Simulation summary

When Cl at the coincidence interface of Cu(111) with two sheets of graphene (one solute atom per 0.66 nm², matched at 12:13 surface cells, rotated by 16.1°, graphene strained by -1.5% and -1.5%) is calculated with r²SCAN+rVV10 (remark: not checked against measurements; an idealized interface, with no sites tried inside the graphene), the lowest segregation energy, referenced to a substitutional site in bulk Cu (negative values favour segregation) is -2.37 eV.